DFT results

According to r²SCAN ΔSCF, a Hf atom (bonded to 7 O at 2.05 to 2.40 Å; 2.5 Å from the defect's centre; 3.5 Å into the amorphous HfO2 from the electrode's outer plane) at an O vacancy (2.1 Å into the amorphous HfO2 from the electrode's outer plane) in a stack of TiN(001)/a-HfO2/TiN(001) MIM structure with 5.2 added oxygen atoms per nm² (remark: atoms' shifts narrowly missed their lab check; one small model of the interface; the stack has a lower, rebuilt form; a final state screened by an electron from the metal, up to 1 eV under the poorly screened one; the oxide's binding energies are probably too high) has a Hf 4f BE shift vs. HfF4(g) (solid from EF, gas from E_vac) of -8.28 eV.